Compound, Case, Functional, Remark, Dipolar hyperfine constant T(¹⁸³W) (A∥ = A_iso + 2T) [MHz]
monoclinic HfO2, "pair made of W incorporated on the Hf sublattice and La incorporated on the Hf sublattice, charge +2, spin 1/2, about C1 symmetry, nucleus: W with 7 O at 1.83 to 2.23 Å, part of the defect, 4.6 Å from the atom with the most spin", PBEsol on HSE06 geometries, transition-metal guests' couplings missed their lab check; the isotropic part lacks core polarization, 0.03